{"formula": "SrIrB", "sg": "Cmce", "xc": "r2SCAN", "g(E_F) [per eV per atom]": 0.27}
{"formula": "AgGaGeS4", "sg": "I-4", "xc": "r2SCAN shifted to the HSE06 gap", "long-wavelength refractive index": 2.38, "electronic dielectric constant": 5.68, "n at 589 nm": 2.51, "long-wavelength birefringence": 0.059, "birefringence value (Δn) at λ = 589 nm": 0.059, "Abbe no.": 14}
{"formula": "intermetallic Pd2HfGa", "sg": "P6_3/mmc", "xc": "r2SCAN", "mean Bader atomic volume of palladium [Å³]": 19.4, "mean Bader atomic volume of hafnium [Å³]": 14.0, "mean Bader atomic volume of gallium [Å³]": 14.4}
{"formula": "intermetallic ZrMn3Rh4", "sg": "Im-3m", "xc": "r2SCAN", "mean Bader charge on zirconium atoms [e]": 1.69, "mean Bader charge on manganese atoms [e]": 0.77, "mean Bader charge on rhodium atoms [e]": -1.00}
{"formula": "Ba2P6O17", "sg": "P2_1", "xc": "r2SCAN shifted to the HSE06 gap", "index of refraction for b-polarized light (589 nm)": 1.60, "refractive index at 8° from [001] at a wavelength of 589 nm": 1.61, "principal refractive index at 589 nm (axis close to the bc-plane normal)": 1.61}
{"formula": "BaCo3(CO3)4", "sg": "R3", "xc": "r2SCAN+U", "minimum C–O interatomic distance [Å]": 1.27, "minimum Co–O interatomic distance [Å]": 2.04, "minimum Ba–O interatomic distance [Å]": 2.59}
{"formula": "SbAsO4", "sg": "P2_1/c", "xc": "r2SCAN", "mean Bader atomic volume of antimony [Å³]": 16.9, "mean Bader atomic volume of arsenic [Å³]": 7.9, "mean Bader atomic volume of oxygen [Å³]": 14.7}
{"formula": "Hf12In3Al", "sg": "P4/mmm", "xc": "r2SCAN", "Fermi-level density of states g(E_F) in the presence of SOC [per eV per atom]": 0.77}